Calculated properties

Compound; Functional; Remark; Potential energy at the permeation saddle point relative to infinite gas–sheet separation [eV]
HF (one molecule) on free-standing h-BN monolayer with a mono-H-terminated 13-atom pore (the three rings about one B, 9 rim atoms); rev-vdW-DF2 on r²SCAN+rVV10 geometries; "r2SCAN+rVV10 missed its lab check on the few such cases measured; partly strain, at r2SCAN+rVV10's lattice constant; only a gas that has settled in a well meets a barrier"; -0.176